First-principles data

nitrogen vacancy with an added fluorine atom near the interface of Si3N4 deposited on the polar faces of Al0.25Ga0.75N, 1.2 Å into amorphous Si3N4 from interface 1 (metal-polar Al0.25Ga0.75N(0001)/Si3N4); r2SCAN (remark: one site in one model; not checked against measurements); F passivation (binding) energy vs. interstitial F at 4.7 Å depth in amorphous Si3N4, EF − EV = 0 in Al0.25Ga0.75N, positive if bound: 4.04 eV; F binding energy (positive if bound) relative to interstitial F 4.7 Å into amorphous Si3N4, Fermi level at mid-gap of Al0.25Ga0.75N: 1.97 eV; fluorine binding energy relative to the interstitial 4.7 Å inside amorphous Si3N4, with the Fermi level at the Al0.25Ga0.75N conduction band minimum (positive if bound): 0.16 eV